formula, space group, functional, onset energy of strong light absorption (abs. coeff. 10/μm) [eV], 589 nm reflectivity [%], RI at 589 nm, k (589 nm), RI at 193 nm, k (193 nm)
Cs2Rb2RhO4, Cm, GGA-PBEsol, 1.784, 31.09, 2.288, 1.572, 1.645, 1.169
In2AlPAs2, Pm, GGA-PBEsol, 1.926, 39.31, 4.219, 0.754, 1.026, 2.470
ZnCdSn2O6, R32, r²SCAN, 3.483, 14.37, 2.220, 0.037, 2.301, 0.601
PbGe2Si5, Fmm2, TASK, 2.281, 39.78, 4.410, 0.152, 1.136, 2.740
Cu4InGaAl2S8, Amm2, GGA-PBEsol, 2.254, 26.45, 3.050, 0.430, 2.364, 1.850
BeAg2SiTe2Se2, C2, HSE, 2.966, 23.71, 2.898, 0.005, 2.095, 1.925
La4SOSe4, Amm2, BEEF-vdW, 2.345, 29.71, 3.379, 0.232, 1.905, 1.993
CdAl4AsP3S, Pm, r2SCAN0, 4.720, 19.56, 2.586, 0.000, 3.446, 2.835
CaFeTaO5, C2/c, N12, 2.285, 22.45, 2.763, 0.304, 1.548, 1.196
Mg2NF, I41/amd, r²SCAN, 4.316, 9.511, 1.892, 0.000, 2.036, 0.588
CsZnAgS2, Cmme, r²SCAN, 3.491, 16.63, 2.377, 0.000, 1.943, 1.436
MgPtO3, R3c, SCAN, 2.388, 30.73, 3.475, 0.197, 1.221, 1.352
Al3GaC3, Pm, HLE16, 3.556, 24.83, 2.986, 0.005, 2.386, 2.030
SrTaNO2, Ima2, SOGGA11-X, 3.593, 16.23, 2.349, 0.000, 2.516, 0.896
CsKTeCl4I2, I-4m2, HSE, 2.651, 17.38, 2.430, 0.000, 1.246, 1.115
MgTeO4, F-43m, GGA-PBEsol, 3.746, 5.009, 1.577, 0.000, 1.700, 0.000